* BaRuPtO₆(11-20) surface (P312), t_film = 10.5 Å: r²SCAN+rVV10 net magnetic moment μ 0.11 μB per atom
* Ti₇WCu₈ (Amm2), v_Ti (q = 0) (site 2 of 5), 32 atoms per supercell: OFR2 DOS within ~0.4 eV of E_F 0.772 states/eV per atom